First-principles data

DFT (PBE) gives α-Sn (at 1.5 GPa) a density of states within about 0.2 eV of the Fermi energy of 0.067 states/eV per atom. LDA (VWN) gives ZrTiGe (R3m) a density of states within about 0.2 eV of the Fermi energy of 0.543 states/eV per atom and a mean Fermi velocity ⟨v$_{F}$⟩ of 2.188 10⁵ m/s. optB86b-vdW predicts that bcc Ba has a density of states within about 0.2 eV of the Fermi energy of 1.239 states/eV per atom and a mean Fermi velocity ⟨v$_{F}$⟩ of 4.025 10⁵ m/s. r2SCAN meta-GGA predicts that cubic Zn$_{3}$V (No. 221) has a density of states within about 0.2 eV of the Fermi energy of 0.459 states/eV per atom and a mean Fermi velocity ⟨v$_{F}$⟩ of 3.887 10⁵ m/s. DFT (PBE) gives AuCu3-type In$_{3}$Y (No. 221) (-4.5% biaxial strain in the (001) plane) a density of states within about 0.2 eV of the Fermi energy of 0.534 states/eV per atom, a ΔE vs. the undeformed cell of 44.60 meV per atom and an average in-plane normal stress (+ tensile, − compressive) of -5.527 GPa. DFT (PBEsol) gives trigonal WHfSi (No. 156) a density of states within about 0.2 eV of the Fermi energy of 0.479 states/eV per atom, a mean Fermi velocity ⟨v$_{F}$⟩ of 3.544 10⁵ m/s, a VRH shear modulus G of 37.26 GPa, a Young's modulus (Voigt–Reuss–Hill average) of 104.0 GPa, an elastic tensor component C$_{11}$ of 213.4 GPa and an elastic tensor component C$_{12}$ of 117.5 GPa. DFT (PBEsol) predicts that rhombohedral In$_{2}$PN (No. 160) has a density of states within about 0.2 eV of the Fermi energy of 0.127 states/eV per atom, a VRH shear modulus G of 31.27 GPa, a Young's modulus (Voigt–Reuss–Hill average) of 83.72 GPa, an elastic tensor component C$_{11}$ of 130.6 GPa, an elastic tensor component C$_{12}$ of 62.51 GPa and an elastic tensor component C$_{13}$ of 55.88 GPa. DFT (PBE) predicts that tetragonal CrB (No. 141) (on the lattice of WB) has a density of states within about 0.2 eV of the Fermi energy of 0.849 states/eV per atom. DFT (PBEsol) predicts that TiTaCu2 (Pmmm) has a density of states within about 0.2 eV of the Fermi energy of 0.937 states/eV per atom, a mean Fermi velocity ⟨v$_{F}$⟩ of 4.015 10⁵ m/s, a VRH shear modulus G of 54.30 GPa, a Young's modulus (Voigt–Reuss–Hill average) of 147.0 GPa, an isotropically averaged Drude plasma energy of 6.202 eV and a direction-averaged ρλ of 6.543 10⁻¹⁶ Ω m². DFT (PBE) gives V (Im-3m) a density of states within about 0.2 eV of the Fermi energy of 1.798 states/eV per atom, a mean Fermi velocity ⟨v$_{F}$⟩ of 3.897 10⁵ m/s, an isotropically averaged Drude plasma energy of 8.064 eV and a direction-averaged ρλ of 3.495 10⁻¹⁶ Ω m². As measured, it has a plasma energy of 5.29 eV (from infrared Drude fit, optical). r2SCAN meta-GGA gives hexagonal TiWC$_{2}$ (No. 187) (on the lattice of WMoC2) a density of states within about 0.2 eV of the Fermi energy of 0.588 states/eV per atom, a mean Fermi velocity ⟨v$_{F}$⟩ of 2.805 10⁵ m/s, an isotropically averaged Drude plasma energy of 3.865 eV, a ħω_p,ab of 4.033 eV, an ω$_{p}$ ∥ c of 3.507 eV and a direction-averaged ρλ of 11.58 10⁻¹⁶ Ω m². DFT (PBEsol) gives cubic Nb$_{3}$Sb (No. 223) (remark: doubtful) a density of states within about 0.2 eV of the Fermi energy of 0.482 states/eV per atom. DFT (PBEsol) gives cubic MoH$_{2}$ (No. 225) a density of states within about 0.2 eV of the Fermi energy of 0.401 states/eV per atom, a mean Fermi velocity ⟨v$_{F}$⟩ of 5.848 10⁵ m/s, a VRH shear modulus G of 96.76 GPa, a Young's modulus (Voigt–Reuss–Hill average) of 254.1 GPa, an isotropically averaged Drude plasma energy of 7.449 eV and a direction-averaged ρλ of 5.537 10⁻¹⁶ Ω m². revPBE predicts that AuAl2 (Fm-3m) (on the lattice of AuIn2) has a density of states within about 0.2 eV of the Fermi energy of 0.430 states/eV per atom and a mean Fermi velocity ⟨v$_{F}$⟩ of 9.568 10⁵ m/s. DFT-LDA gives AlTi$_{2}$N MAX phase (-0.5% biaxial strain in the (0001) plane) a density of states within about 0.2 eV of the Fermi energy of 0.461 states/eV per atom. DFT (PBEsol) gives hexagonal RuWTaC (No. 187) a density of states within about 0.2 eV of the Fermi energy of 0.545 states/eV per atom, a VRH shear modulus G of 134.9 GPa, a Young's modulus (Voigt–Reuss–Hill average) of 352.5 GPa, an elastic tensor component C$_{11}$ of 504.9 GPa, an elastic tensor component C$_{12}$ of 187.0 GPa and an elastic tensor component C$_{13}$ of 199.6 GPa.